Simulation summary

Formula; Symmetry; System; Functional; Remark; Result
Cl2HTl; P21/m; sheet, 3 layers; rVV10; -; electron affinity χ 3.66 eV
Nb-Au compound NbAu; P4/mmm; -; mBEEF; -; "N(E) within ~0.2 eV of EF 0.722 states/eV per atom; mean Fermi speed 5.972 10⁵ m/s"
Ta5Ni4P4; P-1; neutral Ta vacancy (11-fold site), 26-atom cell; r²SCAN; -; N(E) within ~0.4 eV of EF 0.469 states/eV per atom
CsCl-type InRh; Pm-3m; Si atom occupying a Rh lattice site, 1 in 16; r²SCAN; -; N(E) within ~0.4 eV of EF 0.459 states/eV per atom
Nb-Co-Ni compound Nb2CoNi3; P63/mmc; (10-10)-oriented surface, 12.3 Å film; HISS; -; calculated bandgap 0.00 eV
tantalum platinum silicide TaPt2Si3; -; (010) film, about 9 Å thick (on the ordered crystal's own axes), with Ti for the outermost Ta; PBEsol+DMFT; -; "largest long-lived d-shell local moment in the paramagnetic state 0.252 μB; maximum equal-time d-shell moment 1.645 μB; QP mass enhancement 1.153"
barium arsenide Ba2As; Pnma; neutral Ba vacancy (10-fold site), 24-atom cell; r²SCAN; -; N(E) within ~0.4 eV of EF 0.736 states/eV per atom
iron nickel indium carbide FeNi2InC; P4/mmm; neutral In-on-Fe antisite, 30-atom cell; r²SCAN; not the ground state; "N(E) within ~0.4 eV of EF 0.379 states/eV per atom; near-EF spin polarization -1.62 %; net spin magnetisation per cell 10.2 μB; largest single-site spin moment (m_max) 2.293 μB"
titanium niobium molybdenum carbide Ti6NbMoC4; R3m; neutral H interstitial, 24-atom cell, from the pure elements; WC; doubtful: it includes the strain energy of another functional's geometry; ΔEf -1.09 eV
Hf-Ni-Mn compound HfNi7Mn8; Cmmm; middle pair; MACE-MPA-0 (machine-learned potential); -; pair binding energy (negative = bound) -0.156 eV
tantalum titanium tin sulfide TaTi2SnS8; P2/m; -; rev-vdW-DF2; -; N(E) within ~0.4 eV of EF 0.353 states/eV per atom
Ru-Pt compound Ru5Pt4; I4/mmm; -; r²SCAN; -; E_form -0.02 eV atom⁻¹